Computed values

formula, space group, case, theory, remark, computed band gap [eV], observed
AuSn4Sb2, C2/m, "(100) surface, 11.9 Å thin film", PBEsol, -, 0.0, -
YIrBi, P-62m, "(10-10) surface, 6.6 Å thin film", HSE06, -, 0.0, -
In3GaTeSe2S, P2/m, -, evGW0@r2SCAN, -, 1.4, -
Zr5VRu4, P4/mmm, "(110) surface, 4.6 Å thin film", PBEsol, not the ground state; doubtful, 0.0, -
MgCdSTe, R3m, "(11-20) surface, 10.8 Å thin film", N12, -, 1.5, -
IrGaGe2, Cmcm, "(110) surface, 10.7 Å thin film", BLYP, -, 0.0, -
NiAgCu2In2, P3m1, "(11-20) surface, 8.8 Å thin film", optPBE-vdW, -, 0.0, -
Ba2Pt3Zn6, P-62m, "(10-10) surface, 6.8 Å film", HISS, -, 0.0, -
Ir2Cu3, R-3m, "(10-11) surface, 4.6 Å thin film", HSE06, -, 0.0, -
MgSn3O4, C2/m, "free-standing 2D crystal, 2-layer-thick film", HSE06+D3, -, 2.2, -
KZnSb, P-6m2, "(11-20) surface, 6.7 Å thin film", HSEsol, -, 1.2, -
NbCrSi, P-62m, "(10-10) surface, 5.7 Å thin film", PBEsol+DMFT, -, 0.0, -
yttrium(III) phosphate, P6222, -, SCAN, -, 5.1, YPO4 (I41/amd): band gap 8.1 eV
Ti5PtZn2, I4/mmm, "(100) surface, 3.8 Å thin film", HSE06, -, 0.0, -
Ti2Al3, -, "(100)-oriented film, ≈8-Å-thick layer, film plane {110} in the underlying cubic frame, outermost Al exchanged for Si", HISS, -, 0.0, -
V4CrCo, P4/mmm, "(110) surface, 8.2 Å thin film", HSE06, -, 0.0, -
Hf3Zn2In, -, "(101)-oriented film, ~12 Å thick ({301} of the parent tetragonal lattice), outermost Zn replaced by Ag", HSEsol, -, 0.0, -
Sn2Ge4Te3S3, Pm, -, HSE06, -, 0.5, -
AcBr2I, Cmcm, "(100) surface, 9.6 Å thin film", HISS, -, 4.3, -
LaIrGeN, -, "(100)-oriented film, approximately 10 Å thick, indexed in the ordered unit cell, with Pd on the outermost Ir sites", MS-PBEl, -, 0.0, -
MgNiO3, R-3, "(0001) surface, 9.0 Å thin film", GW (G0W0 from r2SCAN), -, 3.4, -
Ba2ThCu2Se5, C2/m, "(010) surface, 8.4 Å film", HSE06, -, 2.0, -
TaNb2Mo3, Cmm2, "(010) surface, 11.4 Å thin film", HSE06, -, 0.0, -
Co4PdNi, P-6m2, "(11-20) surface, 7.6 Å thin film", BEEF-vdW, -, 0.0, -
Sr3LaIn4, P4/mmm, -, HSEsol, -, 0.0, -
cobalt phosphoselenide, P213, "(001) surface, 13.8 Å thin film", HSE06, -, 1.2, -
EuZnSbF, P4/nmm, -, HSE06, doubtful, 0.4, -
Nb2Co3Zn2, R-3m, -, r2SCAN+rVV10, -, 0.0, -
La2Ir2Ni, Immm, "(100) surface, 8.5 Å thin film", BLYP, -, 0.0, -
Ti2IrSi2, C2/m, -, r2SCAN, -, 0.0, -
MgCdTe2, R3m, -, r2SCAN, -, 1.8, -
BaPdO3, C2/m, "(100) surface, 4.9 Å film", HISS, -, 3.7, -